Compound & Space group & Case & Theory & Remark & γ$_{surf}$ [J/m^2] \\
\hline
zinc-blende GaN & F-43m & (110) surface, 7.9 Å film & DFT (LDA) & doubtful: it includes the strain energy of another functional's geometry & 2.39 \\
monoclinic yttrium scandium oxide (YScO$_3$) & P2$_1$/m & (010) surface, 3.7 Å thin film & PET-OMat-S (machine-learned potential) & - & 0.94 \\
Fe2As & P4/nmm & (100) surface, 3.6 Å film & DFT-PBEsol & - & 1.49 \\
Nb2CN & Imm2 & (100) surface, 8.9 Å film & DFT (r2SCAN) & - & 2.84 \\
cubic nickel silicide (NiSi$_2$) & Fm-3m & (111) surface, 12.4 Å thin film & PET-MAD-S 1.6 (machine-learned potential) & - & 1.27 \\
(001) rutile SnO$_2$ surface & - & 8.0 Å thin film & DFT-PBEsol & - & 2.07 \\
(001) Ruddlesden-Popper Ba$_2$SnO$_4$ surface & - & 6.6 Å thin film & RPBE & doubtful: it includes the strain energy of another functional's geometry & 0.40 \\
monoclinic zinc tin oxide (ZnSnO$_3$) & C2/m & (100) surface, 6.3 Å thin film & MACE-MPA-0+D3(BJ) (machine-learned potential) & - & 0.91 \\
(10-11) 1T-NiTe$_2$ surface & P-3m1 & 11.1 Å thin film & DFT (LDA) & doubtful: it includes the strain energy of another functional's geometry & 0.56 \\
(001) orthorhombic intermetallic WPt surface & Pmma & 5.0 Å thin film & rev-vdW-DF2 & doubtful: it includes the strain energy of another functional's geometry & 2.49 \\
orthorhombic gallium sulfide (Ga$_2$S$_3$) & Imm2 & (100) surface, 7.3 Å thin film & MACE-MPA-0 (machine-learned potential) & - & 0.30 \\
orthorhombic vanadium tungsten silicide (VWSi$_4$) & Cmmm & (010) surface, 11.7 Å thin film & DFT (r2SCAN) & - & 2.44 \\
monoclinic yttrium niobium oxide (YNbO$_4$) & P2/c & (001) surface, 7.9 Å thin film & SevenNet-l3i5 (machine-learned potential) & - & 0.78 \\
C40 VSi2 & P6422 & (0001) surface, 12.6 Å film & DFT (LDA) & doubtful: it includes the strain energy of another functional's geometry & 2.51 \\
(10-10) hexagonal intermetallic Re$_3$Co surface & P6$_3$/mmc & 13.8 Å thin film & r2SCAN+rVV10 & - & 3.87 \\
orthorhombic magnesium indium aluminum silicide (MgInAl$_2$Si$_2$) & Pmn2$_1$ & (100) surface, 7.9 Å thin film & DFT (LDA) & - & 0.88 \\